Simulation summary

Ac2NiMnO6 (actinium nickel manganese oxide) [C2/m]; r2SCAN+U; formation energy -2.8 eV per atom
FeOCl-type zirconium nitride bromide; HSE06; calculated least direct gap 2.86 eV